| formula | symmetry | case | theory | remark | minimum Pd–As interatomic distance in charge state -1 [Å] | displacement of Pd from the lattice site in charge state -1 [Å] |
|---|---|---|---|---|---|---|
| zinc-blende GaAs | F-43m | Pd on Ga's site | r2SCAN | this charge state isn't settled | 2.40 | 0.01 |